PBE predicts that WNiO4 (P42/m) has a magnetic moment of 0.00 μB/atom.
PBE gives TaHfSi (Pnma) a magnetic moment of 0.00 μB/atom.
PBE predicts that AlRb3O3 (C2/m) has a magnetic moment of 0.00 μB/atom.
r2SCAN+rVV10 predicts that W2La2BaO3N4 (I4/mmm) has a magnetic moment of 0.00 μB/atom.
r2SCAN gives K8Cu3O8 (P-1) a magnetic moment of 0.00 μB/atom.
r2SCAN+rVV10 predicts that LiAgO2 (C2/m) has a magnetic moment of 0.00 μB/atom.
r2SCAN gives BaRbCl3 (R-3) a magnetic moment of 0.00 μB/atom.
r2SCAN predicts that Cd2Li2O3 (C2/m) has a magnetic moment of 0.00 μB/atom.
PBE predicts that Pt4LuSi2 (P42/mnm) has a magnetic moment of 0.00 μB/atom.
r2SCAN predicts that Ti3SiC4 (Immm) has a magnetic moment of 0.00 μB/atom.
r2SCAN+rVV10 predicts that VBeCsS4 (I-4) has a magnetic moment of 0.00 μB/atom.
r2SCAN predicts that AgCo2SeCl3 (P2221) has a magnetic moment of 0.00 μB/atom.
r2SCAN+rVV10 gives Bi2Au2CaBa3 (P42/mcm) a magnetic moment of 0.00 μB/atom.
r2SCAN+U predicts that MnCsF4 (P4/mbm) has a magnetic moment of 0.00 μB/atom.
r2SCAN predicts that Co3CaO6 (Cm) (remark: the magnetic order is undecided) has a magnetic moment of 0.00 μB/atom.
r2SCAN gives AgMg2Gd (Fm-3m) a magnetic moment of 0.00 μB/atom.